First-principles data

crystal & case & functional & remark & adsorption energy before reaction (negative if bound) [eV] & reaction energy (from the separated reactants to the separated products) [eV] & reaction energy (from the separated reactants to the adsorbed products, before desorption) [eV] & desorption energy of the gaseous product [eV] \\
\hline
Si(111), with one H on each top Si atom & etch step (*Si)SiH(OH)2 + HF(g) → *SiH + SiHF(OH)2(g) (HF breaking the last Si-Si back bond), 1.15 nm² cell & HSE06-D3(BJ)//r2SCAN+rVV10 with a ωB97M-V cluster correction & not checked against measurements & -0.42 & -1.37 & -1.62 & 0.26 \\